Simulation summary

Crystal & Case & Theory & Remark & O K-edge XAS onset shift vs. the same atom in the defect-free structure [eV] & Change in oxygen K-edge X-ray absorption centroid energy from that of the same atom without the defect [eV] \\
\hline
amorphous gallium-zinc oxide (5:1 Ga:Zn) & O atom (of a hydroxyl; neighbours Ga at 1.86 Å (which has 5 O), Ga at 1.94 Å (5 O); H at 0.997 Å; 1.0 Å from the defect) at interstitial H (charge +1; as a hydroxyl; nearest metals Ga at 2.3 Å, Ga at 2.3 Å, Ga at 2.5 Å, Ga at 3.3 Å and Ga at 3.3 Å) & r2SCAN with half a core hole & such values missed their lab check; a learned potential made the glass & 1.57 & 1.50 \\
amorphous In-Ga-Zn oxide (In:Ga:Zn = 2:3:1) & O atom (of a hydroxyl; neighbours Ga at 1.89 Å (which has 4 O), Ga at 2.11 Å (5 O); H at 0.971 Å; 0.97 Å from the defect) at interstitial H (charge +1; as a hydroxyl; nearest metals Ga at 2.4 Å, Ga at 2.5 Å, Ga at 3.2 Å, Ga at 3.2 Å and In at 3.5 Å) & r2SCAN with a full core hole & such values missed their lab check; a learned potential made the glass; includes a lasting rearrangement of the glass & 1.43 & 0.70 \\